Simulation summary

Formula	Symmetry	Case	Theory	Remark	Excess energy of the relaxed damaged cell over the undamaged cell [eV]
Si3N4	-	knocked-on nitrogen atom, β-Si3N4, PKA on a threefold axis and bonded to 3 Si, 182-atom supercell, 0 K, recoil direction ~3° from [0001], 87° from the direction to a bonded neighbor, impact parameter 0.1 Å with the N atom 2.9 Å ahead, single trajectory, PKA energy 17.2 eV	RPBE on r2SCAN geometries	not checked against measurements	9.87
SiC	P63mc, no. 186	knocked-on silicon atom, 4H, one of the symmetry-inequivalent sites, CN = 4 (C), 192-atom box, 0 K, E_PKA = 22.6 eV, directed toward a NN ~3° off the bond line, 3° to the closest NN direction, 109° to c, impact parameter b = 0.1 Å for C at 1.9 Å downrange, single run	r2SCAN	not checked against measurements	6.51